DFT results

At the HSE06 level, LiSr2CuO4 (P4/mmm) shows a theoretical energy gap of 1.77 eV.